Formula	Symmetry	Functional	Remark	Result
C₁₅H₁₈N₂O₄S	P1̄	r2SCAN+rVV10	-	occupation n_2p per N atom 3.5; occupied N 2p band centre relative to the VBM -4.94 eV; occupation n_3p per S atom 3.8; occupied S 3p band centre relative to the VBM -3.49 eV
AlLi₂BS₄	I4̄	r2SCAN shifted to the HSE06 gap	-	long-wavelength index of refraction 2.14; ε∞ 4.57; index of refraction at 589 nm 2.20; optical birefringence (λ → ∞) 0.009; birefringence at 589 nm 0.013; constringence 26
IrTi₂S₆	C2/m	r2SCAN+rVV10	-	shear modulus 22.7 GPa; Young's modulus of elasticity 57.9 GPa; lateral contraction ratio ν 0.27; crystal density 4.66 g/cc; bulk modulus 35.2 GPa; universal anisotropy factor AU 5.0
NaAcC₂O₆	Pmc2₁	r2SCAN	-	occupation n_6d per Ac atom 1.0; occupied Ac 6d band centre relative to the VBM -3.84 eV; occupation n_5f per Ac atom 0.4; occupied Ac 5f band centre relative to the VBM -3.26 eV; occupation n_2p per C atom 1.4; occupied C 2p band centre relative to the VBM -5.86 eV
Pd₅Te₆	C2/m	r2SCAN	-	mean Bader basin volume V_Bader of Pd 18.6 Å³; mean Bader basin volume V_Bader of Te 28.1 Å³
TaNi9As2	P4/mmm	r2SCAN	-	C11 300 GPa; C12 169 GPa; C13 158 GPa; C33 283 GPa; C44 80.9 GPa; C66 104 GPa
Ti₃Sc₂Si₄	P2₁/c	r2SCAN	-	shear modulus 90.7 GPa; Young's modulus of elasticity 220 GPa; lateral contraction ratio ν 0.22; crystal density 3.88 g/cc; bulk modulus 129 GPa; universal anisotropy factor AU 0.10
Ni₂TmSbO₆	R3	HSE06	4f levels left out	calculated direct band gap 4.31 eV; calculated electronic band gap Eg with SOC included 4.19 eV